| formula | case | functional | remark | result |
|---|---|---|---|---|
| wurtzite Zn$_{0.67}$Mg$_{0.33}$O containing 4.17 at.% beryllium relative to total cations | fully relaxed Zn$_{30}$Mg$_{16}$Be$_2$O$_{48}$ supercell, one special quasi-random structure | HSE06 | not checked against measurements | static permittivity perpendicular to c (at fixed strain) 7.14; static permittivity along c (at fixed strain) 8.11 |
| Ca-Hf co-doped wurtzite Al$_{0.67}$Sc$_{0.33}$N with 4.17% Ca and 4.17% Hf on the cation sites | fully relaxed Al$_{28}$Sc$_{16}$Hf$_2$Ca$_2$N$_{48}$ supercell, one special quasi-random structure | r2SCAN+rVV10 | - | static permittivity perpendicular to c (at fixed strain) 9.79; static permittivity along c (at fixed strain) 13.54 |
| wurtzite ZnS containing 33.3 at.% cadmium relative to total cations | fully relaxed Zn$_{32}$Cd$_{16}$S$_{48}$ supercell, one special quasi-random structure | LDA | not checked against measurements | static permittivity perpendicular to c (at fixed strain) 8.88; static permittivity along c (at fixed strain) 9.40; optical permittivity perpendicular to c 6.21; optical permittivity along c 6.34 |